Simulation summary

Calculations on Fd-3m MgAl2O4(110) on F-43m GaP(110) with r2SCAN+rVV10 with HSE06 band edges yield a valence offset (film less substrate) of -3.47 eV and a conduction offset (film less substrate) of 1.59 eV.

With r2SCAN+rVV10 with HSE06 band edges, we obtain for a Gd₃BiO₃(100) (C2/m)/TiCoSb(110) (F-43m) junction (remark: 4f levels left out) a valence offset (film less substrate) of 0.964 eV and a conduction offset (film less substrate) of 0.185 eV.

Calculations on an InP(100) (F-43m)/LaP(100) (Fm-3m) junction with r2SCAN+rVV10 with HSE06 band edges yield a valence offset (film less substrate) of -0.171 eV and a conduction offset (film less substrate) of 1.14 eV.

With r2SCAN+rVV10 with HSE06 band edges, we obtain for a RuSi(100) (P2₁3)/ScAlN₂(010) (Pmc2₁) [wurtzite (10-10)] junction, lattice match 3 a valence offset (film less substrate) of 1.81 eV and a conduction offset (film less substrate) of -1.71 eV.

With r2SCAN+rVV10 with HSE06 band edges, we obtain for a MgCN₂(01-12) (R-3m)/BiVO₄(110) (C2/c) junction a valence offset (film less substrate) of 0.857 eV and a conduction offset (film less substrate) of 2.74 eV.

With r2SCAN+rVV10 with HSE06 band edges, we obtain for Cmce BaB2Se6(001) on Fd-3m Si(110), fit 3 a valence offset (film less substrate) of -0.449 eV and a conduction offset (film less substrate) of 1.03 eV.

Calculations on a HfO₂(010) (Pbca)/4H SiC(11-20) junction with r2SCAN+rVV10 with HSE06 band edges yield a valence offset (film less substrate) of -2.90 eV and a conduction offset (film less substrate) of -0.0363 eV.

Calculations on a Ba₃As₂O₈(01-12) (R-3m)/SrTiO₃(110) (Pm-3m) junction with r2SCAN+rVV10 with HSE06 band edges yield a valence offset (film less substrate) of -0.548 eV and a conduction offset (film less substrate) of 2.39 eV.